Computed values

When D022 TaAl3 (+2% strain along the [110] axis, no transverse cell relaxation) is calculated with EAM (force field), the energy relative to the unstrained cell is 4.233 meV/atom and the uniaxial stress, positive in tension is 3.823 GPa.
We ran DFT-PBE on Co3NiSi4 in R3, rhombohedral (under biaxial strain of -1.5% in the (0001) plane) (remark: doubtful) and found that its energy relative to the unstrained cell is 6.420 meV/atom.